Calculated properties

- Pd3Se4 in Fd-3m, No. 227: DFT (PBEsol) volume 20 Å³ per atom
- Pd2AuTe6 in P-31m, No. 162: DFT (r2SCAN) formation energy -0.2 eV per atom
- La2CoAlO6 in R-3, No. 148: DFT (LDA) mean electron effective mass 1.43 electron masses
- Cs2LiNF6 in Fm-3m, No. 225, at 9 GPa: hybrid DFT (HSE06) lowest optical phonon at the zone centre (negative if imaginary) -424.2 cm⁻¹